First-principles data

Compound, Symmetry, Method, Result, experimental value
HfN, P6₃/mmc, r²SCAN, shear elastic modulus 179 GPa; Young's modulus 441 GPa, "HfN (cubic, Fm-3m): shear modulus 202 GPa; HfN (fcc, Fm-3m): Young's modulus 530 GPa"
Ta₂Fe₁₁Al₁₃, P1, "the learned potential PET-OMATPES, at its own relaxed structure and not DFT's", "MLIP-relaxed volume 13.41 Å^3/atom; E_f (MLIP energies, MLIP-relaxed geometries) -0.152 eV atom⁻¹; formation energy with respect to competing phases, with relaxations and energies from the same ML interatomic potential 127 meV per atom", -
MgCo2O3, I4/mmm, r2SCAN+U, formation energy -1.84 eV atom⁻¹, -
Ti₂Fe₃Al, Cmcm, r²SCAN, K_0 134 GPa, -